{"formula": "tetragonal PbTiO3", "sg": "P4mm", "case": "Br on O's site, on the 1b site with 1 Ti neighbours at a mean 1.76 Å", "xc": "r²SCAN with HSE06 band edges + a polaron self-interaction correction", "remark": "such peaks were too low in GaN; this method missed its lab check on levels", "luminescence peak if a centre of charge 0 captures a hole radiatively [eV]": 2.03}